Q: What does r²SCAN give for a Mo5Si3/Si(111) Schottky junction, with Sc segregation?
A: The specific interface energy γi is 0.80 J/m2.

Task: estimate the r²SCAN result for a Ni3Sn4/Ge(111) Schottky junction.
Answer: specific interface energy γi 0.72 J/m2

Task: estimate the r²SCAN result for Nb3Sb on AlGaN2(10-10).
Answer: specific interface energy γi 1.64 J/m2

Task: estimate the r²SCAN result for a LaC2/AlGaAs2(110) Schottky junction.
Answer: specific interface energy γi -0.83 J/m2

Q: What does r²SCAN give for a Ca/BeTe(001) Schottky junction?
A: The specific interface energy γi is -2.33 J/m2.

Q: What does r²SCAN give for Ni4B3 on AlGaSb2(001)?
A: The specific interface energy γi is 1.06 J/m2.

Q: What does r²SCAN give for PtSn4 on SiGe(001)?
A: The specific interface energy γi is 0.63 J/m2.

Q: What does r²SCAN give for a Mo8P5/AlN(10-10) Schottky junction?
A: The specific interface energy γi is 2.20 J/m2.

Task: estimate the r²SCAN result for an Au3Cu/ZnO(0001) Schottky junction.
Answer: specific interface energy γi 0.95 J/m2

Q: What does r²SCAN give for a CaAl2/AlN(000-1) Schottky junction?
A: The specific interface energy γi is 1.71 J/m2.

Task: estimate the r²SCAN result for a Ti2AlN/Ge(001) Schottky junction.
Answer: specific interface energy γi -0.30 J/m2

Task: estimate the r²SCAN result for Co2B on GaN(000-1).
Answer: specific interface energy γi 2.36 J/m2

Q: What does r²SCAN give for a GdSi2/ZnO(000-1) Schottky junction?
A: The specific interface energy γi is -4.01 J/m2.

Task: estimate the r²SCAN result for an YGa/H-terminated diamond(111) Schottky junction.
Answer: specific interface energy γi -0.16 J/m2

Task: estimate the r²SCAN result for a Ni/β-Ga2O3(001) Schottky junction.
Answer: specific interface energy γi 2.07 J/m2

Task: estimate the r²SCAN result for HfSn on InAlAs2(110).
Answer: specific interface energy γi 0.32 J/m2

Q: What does r²SCAN give for a RhGe/AlGaAs2(110) Schottky junction?
A: The specific interface energy γi is 0.87 J/m2.

Task: estimate the r²SCAN result for an YZn12/GaN(10-10) Schottky junction.
Answer: specific interface energy γi 1.30 J/m2

Q: What does r²SCAN give for Tm on CdS(000-1)?
A: The specific interface energy γi is -4.40 J/m2.

Q: What does r²SCAN give for PdSb on InAs(001)?
A: The specific interface energy γi is 0.67 J/m2.

Task: estimate the r²SCAN result for a WIr3/Ga2AsSb(001) Schottky junction.
Answer: specific interface energy γi 1.05 J/m2

Task: estimate the r²SCAN result for a NiSb/AlGaAs2(001) Schottky junction.
Answer: specific interface energy γi 0.95 J/m2

Task: estimate the r²SCAN result for a HfRh/AlN(0001) Schottky junction.
Answer: specific interface energy γi 1.71 J/m2

Task: estimate the r²SCAN result for ZrSi2 on InAlP2(001).
Answer: specific interface energy γi -0.45 J/m2

Task: estimate the r²SCAN result for a PdH/InGaP2(110) Schottky junction.
Answer: specific interface energy γi -0.39 J/m2

Task: estimate the r²SCAN result for a La2Sn5/Ge(111) Schottky junction.
Answer: specific interface energy γi 0.05 J/m2

Task: estimate the r²SCAN result for a Ti/InP(110) Schottky junction.
Answer: specific interface energy γi -2.02 J/m2

Task: estimate the r²SCAN result for an Y2Au/Ga2AsSb(110) Schottky junction.
Answer: specific interface energy γi -1.21 J/m2

Task: estimate the r²SCAN result for HfNi2Si2 on H-terminated diamond(001).
Answer: specific interface energy γi 2.16 J/m2

Task: estimate the r²SCAN result for a HfGa3/Si(110) Schottky junction.
Answer: specific interface energy γi 1.01 J/m2

Task: estimate the r²SCAN result for Ti5Te4 on Si(001).
Answer: specific interface energy γi 0.92 J/m2

Q: What does r²SCAN give for a PtAl2/InAs(001) Schottky junction?
A: The specific interface energy γi is 0.98 J/m2.